Calculated properties

Calculations on the reaction O-Hf(NEtMe)3* + OH → O-Hf(NEtMe)2(NMeCHMe)* + H2O (hydrogen abstraction by a radical; following O-H* + Hf(NEtMe)4 → O-Hf(NEtMe)3* + HNEtMe; the grafted Hf is bonded to one O and one OH of the surface) on SiO<sub>2</sub>(101) surface (α-cristobalite) bearing 4.9 OH/nm² as single silanols (1.63 nm² surface cell) with HSE06-D3(BJ)//r2SCAN+rVV10 (remark: not checked against measurements) yield a ΔE<sub>rxn</sub> from the separated reactants to the separated products of -1.27 eV.
Calculations on an O atom (neighbours Ga at 1.81 Å (which has 4 O), Ga at 1.90 Å (4 O), In at 2.14 Å (6 O)) in a-InGaZnO<sub>4</sub> (low density, 5.53 g/cc) (defect-free, melt-quenched sample 1, broadened by 1 eV, energy scale aligned to the experimental peak of ZnO) with LAK with a full core hole on r2SCAN geometries (remark: such values missed their lab check; a learned potential made the glass) yield an oxygen K-edge photoabsorption onset (defined by σ reaching 0.25 Mb) of 532.31 eV, a spectral centroid E<sub>c</sub> of the oxygen K-edge absorption in the range 528 to 548 eV of 538.69 eV, an E<sub>peak</sub> (O K-edge XAS, peak 1 of 4) of 534.3 eV, an O K-edge absorption peak energy (2nd of 4 peaks) of 538.0 eV, an energy of the 3rd of 4 peaks in the O K-edge XAS spectrum of 540.7 eV and an O K-edge XAS peak position (4th of 4 peaks) of 546.5 eV.